Calculated properties

DFT (r2SCAN) run on Sc8C3O [R-3m] finished: unscreened plasma energy of free electrons = 2.87 eV, least unscreened plasma energy over polarisations = 1.50 eV, lowest plasmon = 12.50 eV, plasmonic quality −ε1/ε2 at 633 nm = 0.00, sunlight absorbed by an opaque piece = 57 %, daylight through a 10 nm film = 50 %
DFT (r2SCAN) run on Nb2CoPt [P4/mmm] finished: unscreened plasma energy of free electrons = 5.88 eV, least unscreened plasma energy over polarisations = 5.05 eV, lowest plasmon = 14.30 eV, plasmonic quality −ε1/ε2 at 633 nm = 0.16, sunlight absorbed by an opaque piece = 34 %, daylight through a 10 nm film = 16 %
DFT (r2SCAN) run on LaScPt2Cu [I-4m2] finished: unscreened plasma energy of free electrons = 3.82 eV, least unscreened plasma energy over polarisations = 3.73 eV, lowest plasmon = 11.40 eV, sunlight absorbed by an opaque piece = 45 %, daylight through a 10 nm film = 34 %, width of hyperbolic range = 0.00 eV
DFT (r2SCAN) run on LaMg5Rh2 [Immm] finished: unscreened plasma energy of free electrons = 4.48 eV, least unscreened plasma energy over polarisations = 4.28 eV, lowest plasmon = 12.32 eV, plasmonic quality −ε1/ε2 at 633 nm = 0.84, sunlight absorbed by an opaque piece = 31 %, daylight through a 10 nm film = 34 %
r²SCAN+rVV10 run on Pd3AuTe8 [C2/m] finished: unscreened plasma energy of free electrons = 5.15 eV, least unscreened plasma energy over polarisations = 4.90 eV, lowest plasmon = 17.79 eV, plasmonic quality −ε1/ε2 at 633 nm = 1.4, sunlight absorbed by an opaque piece = 22 %, daylight through a 10 nm film = 22 %
DFT (r2SCAN) run on YSc2ZrN4 [P2/m] finished: unscreened plasma energy of free electrons = 4.91 eV, least unscreened plasma energy over polarisations = 4.79 eV, lowest plasmon = 1.77 eV, width of clear window above plasmon = 0.77 eV, sunlight absorbed by an opaque piece = 51 %, daylight through a 10 nm film = 92 %
r²SCAN+rVV10 run on HgSb2 [Cmcm] finished: unscreened plasma energy of free electrons = 6.29 eV, least unscreened plasma energy over polarisations = 3.50 eV, lowest plasmon = 13.16 eV, plasmonic quality −ε1/ε2 at 633 nm = 0.17, sunlight absorbed by an opaque piece = 27 %, daylight through a 10 nm film = 11 %
DFT (r2SCAN) run on Mg3Ru2RhSn3 [P-62m] finished: unscreened plasma energy of free electrons = 3.56 eV, least unscreened plasma energy over polarisations = 3.09 eV, lowest plasmon = 16.71 eV, plasmonic quality −ε1/ε2 at 633 nm = 0.04, sunlight absorbed by an opaque piece = 45 %, daylight through a 10 nm film = 36 %